First-principles data

tetragonal Ti5Ge4 (space group P4_12_12), elements: metals by r2SCAN → energy of the cheapest swap of two unlike atoms 4.18 eV
orthorhombic NbHfSc2C2N2 (space group Cmmm), (010) surface by r2SCAN → surface energy 1.51 J/m²
triclinic Fe15LuGdSi15O48 (space group P1) by r²SCAN+U → theoretical band gap 2.60 eV
NiSO4 (space group Cmcm) by HSE06 → theoretical least direct gap 5.28 eV
SrSn3O7 (space group P-1) by HSE06 → theoretical band gap 2.55 eV
orthorhombic SnNiLi (space group Pmmn) by r2SCAN → shear modulus 37 GPa, Young's modulus 98 GPa
rhombohedral Ir8Na9O24 (space group R-3) by r2SCAN (remark: the magnetic order is undecided) → largest atomic moment 0.42 μB, magnetisation 0.00 T, size of the spin polarisation at Fermi level 0.00 %
tetragonal Ta6Ba4NaCsO20 (space group P4mm) by r²SCAN+rVV10 → net moment 0.00 μB per atom
Zr2NiSi4SbTe (space group Cmmm), (010) surface by r2SCAN (remark: on (010), O next to Zr, H to Sb) → barrier to splitting gaseous H2O in r2SCAN 1.18 eV, barrier to splitting adsorbed H2O in r2SCAN 1.34 eV, transition-state energy for splitting H2O in r2SCAN 1.18 eV, energy of H2O's fragments side by side in r2SCAN 0.79 eV
trigonal Sr2TeBr2 (space group P-3m1) by r²SCAN+rVV10 → density 4.39 g/cm³, energy above competing phases 29 meV/atom, cohesive energy 4.10 eV/atom
tetragonal Pt5TiSi (space group P4/mmm), neutral missing Pt atom (v(Pt)) by r²SCAN with the RPA's correction → energy of a vacancy of Pt with the RPA's correction 1.79 eV
orthorhombic Rb2NO2Br (space group Amm2) by HSE06+D3 → energy of formation -1.30 eV per atom
triclinic ReNb7Ta7IrO40 (space group P1) by r²SCANh → volume 17.7 Å³ per atom
triclinic TiGeF6 (space group P1), (01-1) surface by r2SCAN → surface energy 0.22 J/m²
orthorhombic FeMnSi (space group Pnma) by r2SCAN → energy of formation -0.35 eV per atom
orthorhombic Y4CsGe5 (space group Cmcm) by PBEsol → energy of formation -0.79 eV per atom
orthorhombic ScYSiS (space group Cmcm) by r2SCAN → shear modulus 64 GPa, Young's modulus 159 GPa
cubic Al4ZnMgO8 (space group F-43m) by r2SCAN → bulk modulus 206 GPa
monoclinic GaBi5Si6O21 (space group C2) by B3LYP → density 6.05 g/cm³, energy above competing phases 74 meV/atom
KNaSr8Sn2Se6S2 (space group Pmmn) by r2SCAN → energy of formation -1.93 eV per atom
cubic BeCd3Te4 (space group P-43m) by HSE06 → theoretical least direct gap 2.10 eV
orthorhombic Al4Sb2Te3 (space group Imm2) by r²SCAN+D4 → net moment 0.00 μB per atom
orthorhombic Ag2BaGeS4 (space group Ama2), (100) surface by r²SCAN+rVV10 → ionization potential 4.04 eV
InGaI4 (space group Pnna), (101) surface by r²SCAN+rVV10 → surface energy 0.13 J/m²